| crystal | symmetry | system | method | remark | surface energy [J/m2] |
|---|---|---|---|---|---|
| Zr₂TaRe₃ | R3̄m | (112̄0) slab | r²SCAN | - | 3.0 |
| γ2-Mn5Al8 | R3m | (11-20) surface | r²SCAN | - | 1.4 |
| Sc₂AlSi₂ | P4/mbm | (221) slab | r²SCAN | - | 1.4 |
| Sr₃BSbN₂ | P2₁2₁2₁ | (111) slab | r2SCAN+rVV10 | may be polar | 0.8 |
| Mn₃Ga₂Al | Cmmm | (151) slab | r²SCAN | - | 1.4 |
| CdAlSbSe | R3m | (112̄0) slab | r2SCAN+rVV10 | - | 0.6 |
| vanadium dioxyfluoride | P2₁/c | (010) slab | r2SCAN+rVV10 | - | 0.4 |
| Ba₃Pt₇Au₈ | P6̄2m | (112̄0) slab | r²SCAN | - | 1.2 |